Simulation summary

With HSE06 hybrid DFT, we obtain for a Ti–vacancy defect pair (Ti$_\text{Zr}$–V$_\text{O}$) in baddeleyite (ZrO$_2$) (charge -1, spin 1/2, on the O site with 3 Zr at a mean 2.09 Å, about C1 symmetry, nucleus: O with 2 Zr at 2.03 to 2.05 Å and 1 Ti at 2.06 Å, 2.06 Å from the atom with the most spin) a net p spin on the atom (in its PAW sphere) of -0.005 electrons.

With HSE06 hybrid DFT, we obtain for Sr on Hf's site next to interstitial Cu in monoclinic HfO2 (space group P21/c) (charge +2, spin 1/2, about C1 symmetry, nucleus: O with 2 Hf at 2.04 to 2.08 Å, 1 O at 2.09 Å and 1 Sr at 2.37 Å, with the most spin) a net p spin on the atom (in its PAW sphere) of 0.488 electrons.

Calculations on a Ca–F defect pair (Ca$_\text{Al}$–F$_\text{O}$) in alpha-Al$_2$O$_3$ (space group R$\bar{3}$c, no. 167) (charge -1, spin 1/2, about C1 symmetry, nucleus: O with 4 Al at 1.86 to 1.98 Å, 1.91 Å from the atom with the most spin) with HSE06 hybrid DFT (remark: this charge is never the stable one) yield a net p spin on the atom (in its PAW sphere) of 0.014 electrons.